HSE06 run on ZrCoZn [#63] finished: formation energy = -0.2 eV/atom
SCAN+rVV10 run on ZrAuGa [F-43m] finished: formation energy = -0.9 eV/atom
LDA run on Pd4Mg3In5 [#215] finished: formation energy = -0.5 eV/atom
HSE06 run on ScRuGa [#63] finished: formation energy = -0.7 eV/atom